Computed values

With r2SCAN, we obtain for Ag2Cu3InSn2 in Pm, #6 (-1% (100) biaxial strain) an average DOS within approximately ±0.2 eV of the Fermi level of 0.330 states/eV per atom, a strain energy of 1.578 meV/atom and an average in-plane stress (tensile positive) of -1.021 GPa.